Simulation summary

PBEsol run on Sr3Ti2VN6 (P21/m) finished: E_form = -1.38 eV atom⁻¹
r2SCAN run on Ti2FeRu5B2 (P4/mbm) finished: incompressibility = 264 GPa
r2SCAN run on Fe5Ga2Si (I4/mmm) finished: crystallographic density Dx = 7.58 g/cc, ΔE vs. competing phases = 46 meV per atom, crystal binding energy relative to isolated atoms = 4.33 eV atom⁻¹, Fermi-level density of states = 0.54 per eV per atom
r2SCAN run on Ti7FeC6N2 (Fm-3m) finished: largest atom-resolved magnetic moment = 1.66 Bohr magnetons, μ_0M_s = 0.00 T, magnitude of the spin polarization at the Fermi level = 0.00 %, magnetic energy difference ΔE = E_other − EFM (lowest-energy other order) = -44 meV per magnetic atom